First-principles data

When C_i in Hf7O16Si in P1, No. 1 is calculated with r2SCAN, against HSE06's band edges, the donor depth below Ec is 2.58 eV and the deepest defect transition level, from the nearer of the VBM and CBM is 2.93 eV. We ran r2SCAN meta-GGA on B3Fe5 in I4/mcm, No. 140 and found that its mass per unit volume is 7.22 g/cc, its cohesive energy Ec is 5.48 eV per atom and its DOS at EF is 0.456 per eV per atom. When Cr8F48HfMo7 in R-3, No. 148 is calculated with r2SCAN+U (remark: the magnetic order is undecided), the largest site-resolved magnetic moment is 2.51 μ_B, the saturation magnetization is 0.06 T, the magnitude of the spin polarization at the Fermi level is 100 % and the FM stabilisation energy against the most favourable competing order is -10 meV per magnetic atom. When C3Hf2Zr2 in C2/m, No. 12 is calculated with r2SCAN meta-GGA, the atomic volume is 14.6 Å^3/atom. We ran r2SCAN meta-GGA on As3CoMn3Ru2(120) in Amm2, No. 38 and found that its specific surface energy is 1.24 J/m2. When CaGd4O7 in P-1, No. 2 is calculated with HSE06 hybrid DFT, the calculated Eg (direct) is 5.33 eV. When Se5Tl2 in C2/m, No. 12 is calculated with HSE06 hybrid DFT, the calculated energy gap is 0.76 eV. When Te5Ti in Cmcm, No. 63 is calculated with r2SCAN+D4, the exfoliation energy normalised by in-plane area is 14.38 meV/Å². When hexagonal perovskite Ba3Ir2NiO9(0001) (sites: 1) is calculated with RPA, on RPBE's structures, the E_ads(H) from the RPA is -0.94 eV. When B3CoCr in Cmcm, No. 63 is calculated with r2SCAN meta-GGA, the E_form is -0.32 eV per atom. When Ba7Mo4O19 in C2/m, No. 12 is calculated with r2SCAN meta-GGA, the magnetization M is 0.00 μB/atom. When Al3Ir in P6_3/mmc, No. 194 is calculated with r2SCAN meta-GGA, the transport spin polarisation Pt (negative for minority spin) is 0.00 %, the ωp,min over all directions is 3.36 eV, the ωp (maximum over directions) is 3.60 eV, the ρλ product is 27.6 10⁻¹⁶ Ω m², the best-axis resistivity scaling figure of merit ρ0 × λ is 19.7 10⁻¹⁶ Ω m² and the ρ × λ (worst-case axis) is 34.5 10⁻¹⁶ Ω m². We ran r2SCAN+rVV10 on KP2SbSe6 in P2_1, No. 4 and found that its mass per unit volume is 4.21 g/cc, its decomposition energy (negative if stable) is -26 meV atom⁻¹ and its cohesive energy Ec is 3.15 eV per atom. We ran r2SCAN meta-GGA on Li3Nb4O12V in P1, No. 1 and found that its E_form is -2.73 eV per atom. We ran r2SCAN meta-GGA on HoIr7O48Sr24 in P-1, No. 2 and found that its atomic volume is 14.3 Å^3/atom. We ran r2SCANh on In6O12W in R-3, No. 148 and found that its magnetization M is 0.00 μB/atom.